[SCAN+rVV10] CsCNSe (space group Pnma) (remark: doubtful: it includes the strain energy of another functional's geometry): formation energy per atom = -0.5 eV/atom
[HSE12s] In2Ga5As6Sb (space group Imm2, no. 44), neutral V_As defect (site 6 of 6), 28-atom supercell (remark: doubtful): total spin magnetic moment of the cell = 0.210 μ_B, max. atomic spin moment ms = 0.034 μ_B
[PBEsol] intermetallic TaCo2Cu (space group P4/mmm, no. 123), neutral V_Co defect, 32-atom supercell: N(E) within ~0.4 eV of EF = 0.449 states/eV per atom
[optPBE-vdW] YWN3 (yttrium tungsten nitride) (space group C2/c, no. 15) (remark: doubtful: it includes the strain energy of another functional's geometry): formation energy per atom = -1.2 eV/atom
[r2SCAN+SOC] uranium boron carbide (UBC) (space group Cmcm, no. 63), (100) slab, 3.6 Å slab (remark: doubtful: it includes the strain energy of another functional's geometry): specific surface energy = 2.6 J m-2
[HSE06] intermetallic Ta5Mo4Pt(101) surface (space group P4/mmm, no. 123), 9.5 Å slab: N(E) within ~0.2 eV of EF = 0.607 states/eV per atom
[rev-vdW-DF2] W8Mo (space group I4/mmm), (110) surface, 20.0 Å film: N(E) within ~0.2 eV of EF = 0.586 states/eV per atom
[HSE06+D3] AlInSe5 (aluminum indium selenide) (space group Cc, no. 9): crystal density = 4.664 g/cm³, nearest-neighbor distance averaged over all atoms = 2.416 Å, a-axis lattice constant = 3.961 Å, lattice constant b = 15.40 Å, unit cell dimension c = 12.54 Å, lattice angle β of the conventional cell = 92.73 deg
[HSE06] Hf2ZrN2 (hafnium zirconium nitride) (space group R3m, no. 160), neutral V_Hf defect (site 2 of 2), 35-atom simulation cell, with respect to the elemental phases (remark: doubtful: it includes the strain energy of another functional's geometry): formation energy E_f = 3.2 eV
[r²SCAN] intermetallic TiMoMn4 (space group F-43m, no. 216), Sc_Ti defect, substitution level 1/4: substitutional energy = 0.7 eV
[r²SCAN] intermetallic Mn2NiPd9Ga2 (space group Cmmm, no. 65), middle dopant–dopant configuration (remark: doubtful): total spin magnetic moment of the cell = 20.29 μ_B, binding energy Eb of the defect pair (negative for attraction) = -0.239 eV
[PBEsol] MgV4GaC2 (magnesium vanadium gallium carbide) (space group P-6m2, no. 187), (11-20) slab, 5.8 Å slab: calculated energy band gap = 0.0 eV
[HSE06] KVS2O8 (space group R-3, no. 148), neutral v_O defect (4-fold site), 36-atom supercell (remark: doubtful): calculated maximum gap around the Fermi energy = 3.278 eV
[r²SCAN] intermetallic SrCa5Zn4(110) surface (space group P4/mmm, no. 123), 10.4 Å slab: specific surface energy = 0.6 J m-2
[HSEsol] Ba7SrGe4As8 (space group P1): calculated energy band gap = 0.9 eV
[PBEsol] intermetallic CoPt2Cu(100) surface (space group I4/mmm, no. 139), 7.6 Å slab: magnetization M = 0.6 μB per atom